Task: estimate the vdW-DF-C09 result for Hf6SiBi2 in P31m.
Answer: electronic density of states near the Fermi level (within about 0.4 eV) 0.590 states/eV per atom

Q: What does DFT-r2SCAN give for a neutral He interstitial in RbAgInCl6 in C2 (27-atom cell) (remark: doubtful: the average over energy may be far from the value at the Fermi level itself, and can even change the other way)?
A: The electronic density of states near the Fermi level (within about 0.4 eV) is 0.319 states/eV per atom.

Q: What does BEEF-vdW give for a neutral B interstitial in CuAu2Te4 in C2/m (28-atom cell)?
A: The electronic density of states near the Fermi level (within about 0.4 eV) is 0.469 states/eV per atom.

Q: What does rVV10 give for CoPd2PtSe6 in R-3?
A: The electronic density of states near the Fermi level (within about 0.4 eV) is 0.586 states/eV per atom.

Q: What does r2SCAN+rVV10 give for In substituting for Ni in Ni3Si in Pm-3m (1 in 24)?
A: The electronic density of states near the Fermi level (within about 0.4 eV) is 0.492 states/eV per atom.

Task: estimate the vdW-DF result for Zr3Ir2PdAl3 in P-62m.
Answer: electronic density of states near the Fermi level (within about 0.4 eV) 0.443 states/eV per atom

Task: estimate the r2SCAN+SOC result for gold at the silver position in Zr4Ag in I4/mmm (sublattice concentration 1/5).
Answer: electronic density of states near the Fermi level (within about 0.4 eV) 0.957 states/eV per atom

Task: estimate the DFT-PBEsol result for a neutral native lanthanum interstitial in MgLa2Ge2 in P4/mbm (30-atom simulation cell).
Answer: electronic density of states near the Fermi level (within about 0.4 eV) 0.471 states/eV per atom

Task: estimate the SOGGA result for ZrCoPt2 in P4/mmm.
Answer: electronic density of states near the Fermi level (within about 0.4 eV) 0.627 states/eV per atom, spin polarization near the Fermi level -60.21 % and largest local magnetic moment (spin contribution) 0.895 Bohr magnetons

Q: What does MS1 give for InGaSn2 in P4/mmm (remark: doubtful: the k-mesh, or the interpolation on it, may be too coarse)?
A: The electronic density of states near the Fermi level (within about 0.4 eV) is 0.385 states/eV per atom.

Task: estimate the DFT-HSE06 result for Ta substituting for Hf (site 2 of 4) in Hf9TiIn2 in P4/mmm (1 in 18).
Answer: electronic density of states near the Fermi level (within about 0.4 eV) 0.793 states/eV per atom

Task: estimate the DFT-PBEsol result for tungsten at the titanium position in ScTiO in P4/nmm (sublattice concentration 1/8).
Answer: electronic density of states near the Fermi level (within about 0.4 eV) 0.779 states/eV per atom

Task: estimate the DFT-HSE06 result for gold at the copper position (next to 6 Pd and 2 Pt) in PtPd5Cu6 in C2/m (sublattice concentration 1/18).
Answer: electronic density of states near the Fermi level (within about 0.4 eV) 0.512 states/eV per atom

Task: estimate the DFT-r2SCAN result for a neutral Sb vacancy in Y8Sb3PTe4 in R-3m (32-atom cell).
Answer: electronic density of states near the Fermi level (within about 0.4 eV) 0.438 states/eV per atom

Task: estimate the rVV10 result for As substituting for S (next to 3 Pt) in ZrPt2S2Se4 in P3m1 (25% As).
Answer: electronic density of states near the Fermi level (within about 0.4 eV) 0.280 states/eV per atom

Q: What does DFT-r2SCAN give for Ag7AuAlGeSb in Cm?
A: The electronic density of states near the Fermi level (within about 0.4 eV) is 0.296 states/eV per atom, the G_H is 20.93 GPa, the aggregate Young's modulus Y (VRH) is 58.54 GPa, the mixing enthalpy with respect to Cm Ag7AuAl2Sb and Cm Ag7AuGe2Sb is 1.823 meV per atom, the ν_VRH is 0.399 and the longitudinal acoustic velocity (polycrystalline average) is 3.541 km s⁻¹.

Task: estimate the OFR2 result for HfWSi in Pnma.
Answer: electronic density of states near the Fermi level (within about 0.4 eV) 0.393 states/eV per atom

Q: What does sX-LDA give for silicon at the germanium position in Zr3PdAl3Ge2 in P31m (sublattice concentration 1/6)?
A: The electronic density of states near the Fermi level (within about 0.4 eV) is 0.549 states/eV per atom.

Q: What does DFT (LDA) give for VW2 in I4/mmm?
A: The electronic density of states near the Fermi level (within about 0.4 eV) is 0.517 states/eV per atom.

Task: estimate the vdW-DF2 result for bromine at the sulfur position in AsS in C2/m (sublattice concentration 1/24).
Answer: electronic density of states near the Fermi level (within about 0.4 eV) 0.163 states/eV per atom

Q: What does DFT (LDA) give for La substituting for Np in NpH2 in Fm-3m (1 in 8) (remark: not the ground state)?
A: The electronic density of states near the Fermi level (within about 0.4 eV) is 1.570 states/eV per atom, the spin polarization near the Fermi level is 78.52 %, the net magnetic moment of the simulation cell (spin only) is 26.69 Bohr magnetons and the largest local magnetic moment (spin contribution) is 2.927 Bohr magnetons.

Task: estimate the DFT (LDA) result for MgCuPI in Pmm2.
Answer: electronic density of states near the Fermi level (within about 0.4 eV) 0.475 states/eV per atom

Task: estimate the DFT-r2SCAN result for neutral antisite tin on the platinum sublattice (12-fold site) in Pt5AlSn in P4/mmm (28-atom simulation cell).
Answer: electronic density of states near the Fermi level (within about 0.4 eV) 0.246 states/eV per atom

Q: What does HSE12s give for a neutral Hf-on-Zr antisite in HfZrSe2Te2 in P-3m1 (48-atom cell)?
A: The electronic density of states near the Fermi level (within about 0.4 eV) is 0.087 states/eV per atom.